Simulation summary

amorphous indium gallium zinc oxide with an atomic ratio of In:Ga:Zn = 4:1:1, O atom (bonded to 2 In and 1 Ga; 2.70 Å from the defect) at an O vacancy with one H 2.5 Å away (charge -1; as H on metal; the missing O was bonded to 4 In; the metals nearest to the vacant site are In at 1.9 Å, In at 2.0 Å, In at 2.0 Å, In at 2.4 Å and In at 3.7 Å) by r2SCAN (remark: not checked against measurements; a learned potential made the glass; the structure isn't a minimum in HSE06; it may ionize in a larger cell; metals trap two of the electrons, and in HSE06 such forms are almost never as stable as charge +1; includes a lasting rearrangement of the glass; without the cell's charged background, about 0.2 eV higher per unit of positive charge; with the core hole its sign may differ) => initial-state O 1s binding-energy shift (relative to its element's mean in the defect-free film) 0.16 eV, initial-state O 1s binding-energy shift (relative to the same atom without the defect) 0.00 eV